DFT results

compound  symmetry  case  method  remark  result
m-ZrO₂  -  C incorporated on the O sublattice neighboring Ge incorporated on the Zr sublattice (C_O–Ge_Zr), charge state +2, at the O site coordinated by 3 Zr at 2.05–2.16 Å  r²SCAN  -  Bader charge of O (one atom 4.2 Å from the defect's centre) -1.36 e; Bader charge of O (one atom 5.3 Å from the defect's centre) -1.34 e
clean a-InGaZnO₄ slab  -  surface O atom (bonded to Ga and In, and to Ga of the adsorbate; 0.3 Å below the adsorbate-free surface's top heavy atom) beside intact adsorbed GaCl3, surface concentration Γ = 0.86 nm⁻²  r2SCAN on r2SCAN+rVV10 geometries  one small patch, and a learned potential made the glass; partly dissociated, with a bond stretched by over 18%  Bader charge of O (ground state) -1.25 e; Bader charge of O (with the core hole, counting its charge) -0.77 e
GaN  -  Ge incorporated on the Ga sublattice neighboring O incorporated on the N sublattice (Ge_Ga–O_N), charge 0, atom: O with 3 Ga at 1.88 to 1.89 Å, part of the defect  r²SCAN  -  Bader charge of O (ground state) -1.32 e
(0001) surface of β-Si₃N₄ with NH₂ and NH coverages of 6.0 and 6.0 nm⁻²  -  O atom (in C5H7O2, which has no bond to the surface; bonded to C; accepting 3 H bonds from N; one of 2 alike) of reacted acetylacetone (enol) (split into C5H7O2 (with no bond to the surface) and H (on N)), surface concentration Γ = 0.67 nm⁻²  r2SCAN on r2SCAN+rVV10 geometries  other products may be lower  Bader charge of O (ground state) -1.24 e; Bader charge of O (with the core hole, counting its charge) -0.74 e; adsorbate's gain of Bader electrons with the core hole (which overstates the charge transfer) 0.11
m-HfO₂  -  C incorporated on the O sublattice (C_O), charge state +4, at the O site coordinated by 3 Hf at 2.04–2.14 Å  r²SCAN  -  Bader charge of O (one atom 1.6 Å from the defect's centre) -1.30 e; Bader charge of Hf (one atom 2.0 Å from the defect's centre) 2.60 e; Bader charge of O (one atom 2.3 Å from the defect's centre, the lower in value of 2 sorts there) -1.36 e; Bader charge of O (one atom 2.3 Å from the defect's centre, the higher in value of 2 sorts there) -1.30 e; Bader charge of Hf (one atom 2.4 Å from the defect's centre) 2.61 e; Bader charge of O (one atom 2.6 Å from the defect's centre) -1.27 e
HfZrO4  Pc  Al on Zr's site next to interstitial H, polar orthorhombic phase, Hf and Zr in alternate (001) planes, charge 0  r²SCAN  -  Bader charge of O (one atom 2.9 Å from the defect's centre) -1.41 e; Bader charge of O (mean over 2 atoms 3.0 Å from the defect's centre) -1.32 e; Bader charge of Zr (one atom 3.2 Å from the defect's centre) 2.66 e; Bader charge of Hf (one atom 3.3 Å from the defect's centre) 2.66 e; Bader charge of Zr (one atom 3.4 Å from the defect's centre) 2.67 e; Bader charge of Hf (one atom 3.4 Å from the defect's centre) 2.63 e
amorphous Al₂O₃ surface at a coverage of 7.2 OH per nm²  -  surface O atom (bonded to 2 H and Al; donating an H bond to O; 0.7 Å below the adsorbate-free surface's top heavy atom) beside reacted HF (split into F (on Al) and H (on O)), surface concentration Γ = 0.90 nm⁻²  r2SCAN on r2SCAN+rVV10 geometries  one small patch, and a learned potential made the glass; the surface is metastable, as it has a lower form; other products may be lower  Bader charge of O (ground state) -1.44 e; Bader charge of O (with the core hole, counting its charge) -0.90 e
(101)-oriented α-cristobalite SiO₂ with a single-silanol surface concentration of 4.9 × 10¹⁴ cm⁻²  -  surface O atom (bonded to H and Si, and to Hf of the adsorbate; level with the adsorbate-free surface's top heavy atom) beside the adsorbed product of the step O-Hf(NEtMe)3* + iPrOH → O-Hf(NEtMe)2(OiPr)* + HNEtMe (earlier: Hf(NEtMe)4 binds at O-H and loses NEtMe as HNEtMe), surface concentration Γ = 0.61 nm⁻²  r2SCAN on r2SCAN+rVV10 geometries  the product may have lower forms  Bader charge of O (ground state) -1.49 e; Bader charge of O (with the core hole, counting its charge) -0.91 e
beta-Ga₂O₃  -  Al incorporated on the Ga sublattice neighboring Si incorporated on the Ga sublattice (Al_Ga–Si_Ga), charge +1, on the Ga site with 6 O at 1.94 to 2.07 Å and the Ga site with 4 O at 1.84 to 1.87 Å, atom: O with 1 Si at 1.66 Å and 1 Al at 2.00 Å, 1.7 Å from the defect  r²SCAN  -  Bader charge of O (ground state) -1.58 e; change in the Bader charge of O (from the perfect crystal) -0.27 e
clean Si(100)-p(2×2) with buckled dimers  -  O atom (bonded to C; 4.2 Å above the adsorbate-free surface's top heavy atom; one of 3 alike) of intact adsorbed Mo(CO)6, surface concentration Γ = 0.85 nm⁻²  r2SCAN on r2SCAN+rVV10 geometries  at best metastable, as a reacted form is lower; less sure, as electrons probably drifted into a level that the hole pulls down  Bader charge of O (with the core hole, counting its charge) -0.68 e; adsorbate's gain of Bader electrons with the core hole (which overstates the charge transfer) 0.24
hydroxylated hexagonal La₂O₃(0001) (10.0 OH/nm²)  -  surface O atom (bonded to 4 La; 3.4 Å below the adsorbate-free surface's top heavy atom) beside the adsorbed product of the step O-H* + MoO2Cl2 → O-MoO2Cl* + HCl, surface concentration Γ = 0.83 nm⁻²  r2SCAN on r2SCAN+rVV10 geometries  one of several forms of this termination; the surface is metastable, as it has a lower form; the product may have lower forms; a little less sure, as it converged slowly  Bader charge of O (with the core hole, counting its charge) -0.85 e
bare (110) surface of rutile TiO₂  -  O atom (in ClMoO2; bonded to Mo) of the adsorbed product of the step MoO2Cl2 → MoO2Cl* + Cl*, surface concentration Γ = 0.87 nm⁻²  r2SCAN on r2SCAN+rVV10 geometries  the product may have lower forms  Bader charge of O (ground state) -0.72 e; Bader charge of O (with the core hole, counting its charge) -0.47 e; adsorbate's gain of Bader electrons with the core hole (which overstates the charge transfer) 0.48
(0001) face of wurtzite-structure ZnO after hydroxylation, carrying 5.6 OH bridges per nm²  -  surface O atom (bonded to H and 2 Zn; donating an H bond to O; 0.1 Å above the adsorbate-free surface's top heavy atom) beside intact adsorbed MeOH, surface concentration Γ = 0.92 nm⁻²  r2SCAN on r2SCAN+rVV10 geometries  the slab has an unscreened polarization field; a bond of the surface opens  Bader charge of O (ground state) -1.28 e; Bader charge of O (with the core hole, counting its charge) -0.85 e
tetragonal Al₃Ti  I4/mmm, tetragonal  O interstitial (Oᵢ), lowest-energy site, O coordinated by 3 Al and 2 Ti  r²SCAN  -  Bader charge of O -1.78 e; Bader volume of O 11.6 Å³
bare bixbyite In2O3(111)  -  surface O atom (bonded to 2 In, and to Hf of the adsorbate; 0.3 Å above the adsorbate-free surface's top heavy atom) beside the adsorbed product of the step HfCl4 → HfCl3* + Cl*, coverage 0.56 per nm²  r2SCAN on r2SCAN+rVV10 geometries  the product may have lower forms  Bader charge of O (ground state) -1.26 e; Bader charge of O (with the core hole, counting its charge) -0.79 e
C-type Y₂O₃  -  Sn incorporated on the Y sublattice (Sn_Y), charge state -1, at the Y site with 6 O neighbors at 2.28 Å  r²SCAN  -  Bader charge of O (mean over 3 atoms 2.4 Å from the defect's centre) -1.44 e; Bader charge of O (mean over 3 atoms 2.5 Å from the defect's centre) -1.43 e; Bader charge of Y (mean over 3 atoms 3.5 Å from the defect's centre) 2.19 e; Bader charge of Y (mean over 3 atoms 3.6 Å from the defect's centre) 2.19 e; Bader charge of Y (mean over 3 atoms 3.9 Å from the defect's centre) 2.19 e; Bader charge of O (mean over 2 atoms 4.4 Å from the defect's centre) -1.46 e